Formula & System & Method & Remark & out-of-plane IR intensity per cell [km/mol] \\
\hline
β-Si3N4(0001) with 6.0 NH2 and 6.0 NH per nm² & band of the rock of CH3 bonded to N (the 3rd highest in wavenumber of 4 such; 4 modes per cell) at the reacting site after the step N-H* + HfCp(NMe2)3 → N-Hf(C5H5)(NMe2)2* + HNMe2, 1.5 nm² cell & rev-vdW-DF2 & not checked against measurements; the product may have lower forms & 1.4 \\
Si(100)-(2×1):H with one H bonded to each Si of every dimer & band of the antisymmetric deformation of CH3 bonded to N (mixed with the antisymmetric deformation of CH3 bonded to C; 6 modes per cell) at the reacting site after the step Si-H* + Hf(NEtMe)4 → Si-Hf(NEtMe)3* + HNEtMe, in-plane cell area of 1.2 nm² & r2SCAN+rVV10 & not checked against measurements; this method's intensities are noisy on Si and Ge, and weak ones by twofold or more; the product may have lower forms & 17 \\
H-terminated Ge(110) (apart from the reaction site) & band of the bend of GeH bonded to three Ge (4 modes per cell) at the reacting site after the step SiH4(g) → SiH3* + H* (at two bonded surface atoms (bare Ge and bare Ge)), in-plane cell area of 1.4 nm² & DFT-PBEsol & not checked against measurements; the product may have lower forms & 2.0 \\
Q³ α-cristobalite SiO2(101) surface (4.9 SiOH nm⁻²) & band of the antisymmetric N-C stretch of CH3 bonded to N (mixed with the rock of CH3 bonded to C; rock of CH3 bonded to N; one mode per cell) at the reacting site after the step O-H* + Mo(NtBu)2(NMe2)2 → O-Mo(NtBu)2(NMe2)* + HNMe2, in-plane cell area of 1.6 nm² & rev-vdW-DF2 & not checked against measurements; the product may have lower forms & 0.8 \\
Si0.5Ge0.5(100)-(2×1):H (one H bonded to each dimer atom) & band of the Ge-H stretch of GeH bonded to Ge and two Si (one mode per cell) at the reacting site before the step Si-H* + Hf(NMe2)4 → Si-Hf(NMe2)3* + HNMe2, in-plane cell area of 1.2 nm² & rev-vdW-DF2 & not checked against measurements; one random arrangement of the alloy & 33 \\
bare α-Al2O3(0001) & band of the Al-O stretch of O bonded to two Al and Hf (mixed with the skeletal bend at Al bonded to six O; one mode per cell) at the reacting site after the step HfCl4 → HfCl3* + Cl*, 1.4 nm² cell & rev-vdW-DF2 & not checked against measurements; the product may have lower forms; less sure, as it couples to atoms that were held & 57 \\
hydroxylated m-HfO2(-111) with 2.3 terminal and 2.3 bridging OH groups per nm² & band of the O-H stretch of OH bonded to Hf (one mode per cell) at the reacting site before the step O-H* + Hf(OMe)4 → O-Hf(OMe)3* + MeOH, in-plane cell area of 1.3 nm² & DFT-PBEsol & not checked against measurements & 11 \\
H2S/zb-ZnS(110) (one molecule per top-layer Zn, 1/3 dissociated into SH and H) & band of the S-H stretch of SH bonded to three Zn (2 modes per cell), in-plane cell area of 1.2 nm² & rev-vdW-DF2 & not checked against measurements & 5.5 \\
pristine Ru(0001) & band of the antisymmetric deformation of CH3 bonded to C (2 modes per cell) at the reacting site after the step EtSH → SEt* + H* (EtSH dissociates at a bond to H), in-plane cell area of 1.0 nm² & r2SCAN+rVV10 & not checked against measurements; the product may have lower forms & 3.7 \\